{"formula": "ordered Mg₀.₅Cd₀.₅Se", "sg": "R3m", "case": "same cell size and shape as MgZnSe₂", "xc": "PET-OMAD-S (machine-learned potential)", "remark": "without LO-TO splitting", "highest zone-center phonon frequency [cm⁻¹]": 326}
{"formula": "B1 LaP", "case": "under 8 GPa pressure", "xc": "GGA-PBEsol", "remark": "without LO-TO splitting", "highest zone-center phonon frequency [cm⁻¹]": 205}
{"formula": "NiTi₂", "sg": "P3̄m1", "xc": "GGA-PBEsol", "remark": "without LO-TO splitting", "highest zone-center phonon frequency [cm⁻¹]": 285}
{"formula": "Mg₃STe₂", "sg": "I4̄m2", "xc": "PET-MAD-S 1.6+D3(BJ) (machine-learned potential)", "remark": "without LO-TO splitting", "highest zone-center phonon frequency [cm⁻¹]": 334}
{"formula": "Ag₃VSe₄", "sg": "I4̄3m", "xc": "PET-MAD-S 1.6 (machine-learned potential)", "remark": "without LO-TO splitting", "highest zone-center phonon frequency [cm⁻¹]": 318}
{"formula": "AlB2-type ScB₂", "sg": "P6/mmm", "case": "(101̄0) plane strained biaxially by +1.6%", "xc": "CHGNet 0.3.0 (machine-learned potential)", "remark": "without LO-TO splitting", "highest zone-center phonon frequency [cm⁻¹]": 602}
{"formula": "Al₃SbAs₂", "sg": "I4̄m2", "xc": "LDA", "remark": "without LO-TO splitting", "highest zone-center phonon frequency [cm⁻¹]": 371}
{"formula": "NaCl-type ScAs", "case": "(001) plane strained biaxially by -2.4%", "xc": "MACE-MPA-0 (machine-learned potential)", "remark": "without LO-TO splitting", "highest zone-center phonon frequency [cm⁻¹]": 261}